{"formula": "NbRuRhAl", "case": "(110) film, about 8 Å thick, with Ga for the outermost Al", "xc": "DFT-HSE06", "density of states within about 0.2 eV of the Fermi level [states/eV per atom]": 0.383}
{"formula": "In3BP4", "sg": "Pmm2", "xc": "PET-OMAD-S (machine-learned potential)", "bulk modulus [GPa]": 76}